* the gas-phase ion-pair formation e⁻ + SbHMe → SbH⁻ + CH3⁺ + e⁻: B2GP-PLYP-D3(BJ)//ωB97X-D3(BJ) (remark: not checked against measurements) thermochemical threshold energy at 0 K 10.75 eV
* bare (110) face of molybdenum, reaction MoCp2H2 → C10H11Mo* + H* (by C-H scission; MoCp2H2 = bis(cyclopentadienyl)dihydridomolybdenum) at a full inhibitor layer of acetic acid (bound by AcOH → C2H3O* + O* + ½ H2; 3.9 per nm²), less one molecule per cell,, 1.54 nm² supercell: rev-vdW-DF2//r2SCAN+rVV10 (remark: not checked against measurements; a spectator ligand has slipped on or left its metal; no path to this product was searched; the inhibitors move aside, over an unknown barrier) reaction energy (from the separated reactants to the adsorbed products) -1.09 eV
* dimerized silicon (100)-(2×1) whose dimers each carry one hydrogen atom and one NH₂ group, the latter always on the same side of the row, reaction N-H* + AlMe3 → N-AlMe2* + CH4 (first ligand exchange), 1.18 nm² supercell: transition-state theory on r2SCAN+rVV10 (remark: this method missed its lab check on barriers) log10 of the rate of crossing the barrier in s⁻¹ (from the gas at 1 Torr, per free site, 300 °C) 2.1, log10 of the rate of crossing the barrier in s⁻¹ (from the gas at 1 Torr, per free site, 400 °C) 1.7, log10 of the rate constant of crossing the barrier in s⁻¹ (from the adsorbed state, 100 °C) -0.2, log10 of the rate constant of crossing the barrier in s⁻¹ (from the adsorbed state, 200 °C) 2.5, log10 of the rate constant of crossing the barrier in s⁻¹ (from the adsorbed state, 300 °C) 4.3, log10 of the rate constant of crossing the barrier in s⁻¹ (from the adsorbed state, 400 °C) 5.6
* the reaction SiOC(CF3)(CHC(CF3)(O))* → hfac* + Si* on Cu(111), hfac: hexafluoroacetylacetonate: harmonic transition-state theory on r2SCAN+rVV10//rev-vdW-DF2 (remark: the same calculation in rev-vdW-DF2 missed its lab check on barriers; only an estimate, as no saddle converged) log10 of the forward rate constant in s⁻¹ (200 °C) 6.2, log10 of the forward rate constant in s⁻¹ (300 °C) 7.5, log10 of the forward rate constant in s⁻¹ (400 °C) 8.4, log10 of the backward rate constant in s⁻¹ (300 °C, per site at unit coverages) 10.7
* amorphous phase of In-Ga-Zn-O with 1:1:2 cation stoichiometry, Ga atom (bonded to 4 O at 1.83 to 1.89 Å), undefected host, quenched structure no. 2: r2SCAN with semicore states (remark: such values missed their lab check; a learned potential made the glass) quadrupole coupling C_Q of ⁷¹Ga 11.4 MHz
* NiSi (nickel monosilicide) (Pnma, no. 62), MnP-type phase, cell edges b < a < c, stretched along [010] with zero transverse and shear stresses: r²SCAN transverse strain (perpendicular to the load and to [100], at 18.8% tensile strain) -14.4 %, transverse strain (perpendicular to the load and to [100], at 20% tensile strain) -15.4 %
* aqueous equilibrium [Ag(CN)2]⁻ + CN⁻ ⇌ [Ag(CN)3]²⁻, ligand, in any protonation state: cyanide: ωB97M-V/SMD//B3LYP-D4 with no outer waters (remark: this method missed its lab check; the method's mean absolute error on like measurements is 8.1 log units) log10 of the binding constant at 25 °C 1.6, standard Gibbs energy of reaction at 25 °C -9.0 kJ/mol
* gaseous AsHCl2, name: dichloroarsine: PBE0-D3(BJ)//ωB97X-D3(BJ) vertical ionization energy 10.24 eV
* fluorinated m-HfO₂(1̄11) slab with 18.3 F atoms per nm² of surface, C atom (bonded to H and 2 C; one of 3 alike) of intact adsorbed pyridine, θ = 0.76 nm⁻²: r2SCAN ΔSCF on r2SCAN+rVV10 geometries (remark: not checked against measurements; the surface is metastable, as it has a lower form; a bond of the surface opens) core-level C 1s binding-energy shift (relative to C bonded to H and 2 C in gaseous pyridine, 1.39 and 1.39 Å from its heavy neighbours) 0.70 eV, initial-state part of the C 1s shift (relative to C bonded to H and 2 C in gaseous pyridine, 1.39 and 1.39 Å from its heavy neighbours) 1.72 eV, final-state (screening) part of the C 1s shift (relative to C bonded to H and 2 C in gaseous pyridine, 1.39 and 1.39 Å from its heavy neighbours) -1.02 eV
* pair of neutral Xe and Hg atoms in vacuum, lowest unrestricted SCF solution located: scalar-relativistic Hartree-Fock (remark: unlike r2SCAN's) net number of unpaired spins (0.7 Å apart) 4, net number of unpaired spins (0.9 Å apart) 2
* clean (001) surface of C54-type TiSi₂, reaction HfCp2Me2 → Hf(C5H5)2Me* + Me* (with further changes of bonds; HfCp2Me2 = bis(cyclopentadienyl)dimethylhafnium), 1.57 nm² supercell: rev-vdW-DF2//r2SCAN+rVV10 (remark: r2SCAN+rVV10 missed its lab check on barriers; a lower path may exist; a lower, reacted state exists; the slab has a lower form) activation barrier (from the adsorbed state) 0.59 eV
* Ir bulk (Fm-3m), etch reaction Ir(s) + 3 Hacac(g) → Ir(acac)3(g) + 1.5 H2(g): RPBE//r2SCAN+rVV10 (remark: only r2SCAN+rVV10 has a lab check's verdict) overall reaction energy per atom removed 1.87 eV
* InAl7N8 (Cm), Mo on In's site, an ordered alloy: r²SCAN distance from the Mo atom to its nearest neighbour, N (charge +3) 1.86 Å, displacement of the Mo atom from the lattice site (charge +3) 0.05 Å, distance from the Mo atom to its nearest neighbour, N (charge +2) 1.91 Å, displacement of the Mo atom from the lattice site (charge +2) 0.07 Å, distance from the Mo atom to its nearest neighbour, N (charge +1) 1.97 Å, displacement of the Mo atom from the lattice site (charge +1) 0.11 Å
* the fcc Cu(111) / 4 atomic planes of hcp Re(0001) / fcc Cu(111) junction, listed from the bottom up, matched at 16:13:16 surface cells, strained by up to 1.1%, each crystal's close-packed rows turned from the last one's by 14° then 14°, the two leads aligned: r²SCAN (remark: an idealized interface) interlayer spacing (between the Re and the upper Cu) 2.30 Å, shortest Re-Cu distance (between the Re and the upper Cu) 2.51 Å
* gaseous TeHEt⁺, doublet, cation of: ethylhydridotellurium: ωB97X-D3(BJ) Te-H distance (center to ligand) 1.656 Å, Te-C distance (center to ligand) 2.123 Å, C-Te-H angle 94 degrees
* the gas-phase reaction Al(CH3)I2 → AlI + CH3I: optB88-vdW//PBE0-D3(BJ) (remark: the same calculation in ωB97M-V missed its lab check on main-group barriers) activation enthalpy at 298 K (one step) 330.1 kJ/mol
* intermetallic ZrCuSn (Pnma, no. 62), at the r2SCAN equilibrium geometry, lattice constants ordered b < a < c: HSE ballistic conductance per area (across the (001) plane) 0.262 ×10¹⁵ S/m², ballistic conductance per area (across the (100) plane) 0.413 ×10¹⁵ S/m², ballistic conductance per area (across the (010) plane) 0.288 ×10¹⁵ S/m², ballistic conductance per area (across the (110) plane) 0.336 ×10¹⁵ S/m², ballistic conductance per area (across the (101) plane) 0.384 ×10¹⁵ S/m², ballistic conductance per area (across the (011) plane) 0.286 ×10¹⁵ S/m²
* CoSi₂ (cobalt disilicide) (Fm3̄m, no. 225), substitutional Nb (Nb_Co) in the off-centre configuration: r²SCAN relaxation volume (192-site supercell) 12.8 Å³, distance from the defect atom to the nearest Si atom 2.42 Å, displacement of the Nb defect atom from the center of its site 0.87 Å, Bader charge of the Nb defect atom 0.68 e
* the gas-phase dissociative electron attachment e⁻ + PH2(SiMe3) → PH2 + SiMe3⁻: CCSD(T)//ωB97X-D3(BJ) (remark: not checked against measurements) thermochemical threshold energy at 0 K 2.30 eV
* gaseous AsCl2(NCO)⁺, doublet, cation of: dichloro(isocyanato)arsine: ωB97X-D3(BJ) Hirshfeld spin population on the isocyanato ligand 0.20
* amorphous SiO₂ with 4.1 OH/nm², inhibitor layer of butanethiol (bound by BuSH + OH* → C4H9S* + H2O), 1.45 nm² supercell: rev-vdW-DF2//r2SCAN+rVV10 (remark: r2SCAN+rVV10 missed its lab check on layers' densities and losses; one patch of a glass that a learned potential made; the slab has a lower form; this layer may not form) reaction energy per added molecule (from 0 to 0.7 per nm²) 0.19 eV, reaction energy per added molecule (from 0.7 to 1.4 per nm²) 0.30 eV, reaction energy per added molecule (from 1.4 to 2.1 per nm²) 0.23 eV, reaction energy per added molecule (from 2.1 to 2.8 per nm²) 0.21 eV
* MgO (magnesium oxide), O self-interstitial, charge +1, spin 1/2, about C2h symmetry, nucleus: O with 1 O at 1.32 Å and 3 Mg at 1.95 to 2.12 Å, part of the defect and with the most spin, mean of 2 alike: r2SCAN on HSE06 geometries (remark: the sign means little, as η is near 1) quadrupole coupling eQVzz/h of ¹⁷O 13.7 MHz
* W (tungsten) (Im3̄m, no. 229), uniaxial tension along [111] superimposed on a constant hydrostatic pressure of 4 GPa, other stress components relaxed, stress and strain relative to the hydrostatic state: r²SCAN transverse strain (perpendicular to the load and to [1-10], at 1% tensile strain) -0.3 %, transverse strain (perpendicular to the load and to [1-10], at 2.5% tensile strain) -0.7 %, transverse strain (perpendicular to the load and to [1-10], at 5% tensile strain) -1.5 %, transverse strain (perpendicular to the load and to [1-10], at 7.5% tensile strain) -2.1 %, transverse strain (perpendicular to the load and to [1-10], at 10% tensile strain) -2.8 %, transverse strain (perpendicular to the load and to [1-10], at 12.5% tensile strain) -3.4 %
* gas-phase ligand exchange SiHCl3 + Al(N(CH3)2)3 → SiCl3N(CH3)2 + AlH(N(CH3)2)2: ωB97X-D3(BJ) Si-N distance (new bond in the first product) 1.68 Å, Si-N Mayer bond order (new bond in the first product) 1.27, Hirshfeld charge on the Si in the first product 0.38 e, Al-H distance (new bond in the second product) 1.58 Å, Al-H Mayer bond order (new bond in the second product) 0.98, Hirshfeld charge on the Al in the second product 0.53 e